Calculated properties

| Compound | Symmetry | Case | Functional | Remark | Result |
|---|---|---|---|---|---|
| ordered WGe0.5Si1.5 | Amm2 | - | DFT (PBE) | - | enthalpy of formation -0.2 eV per atom |
| rhombohedral Sb | R-3m | (0001) surface, 7.4 Å film | DFT-LDA | doubtful: it includes the strain energy of another functional's geometry | surface energy γ 0.3 J/m^2 |
| trigonal Te | P3221 | (0001) surface, 9.9 Å film | DFT (PBE) | doubtful: it includes the strain energy of another functional's geometry | surface energy γ 0.4 J/m^2 |
| 3C-SiC | F-43m | (110) surface, 4.7 Å film, hydrogen-capped | DFT-LDA | doubtful: it includes the strain energy of another functional's geometry | surface formation energy with respect to the bulk and H2 molecules -0.190 J/m^2 |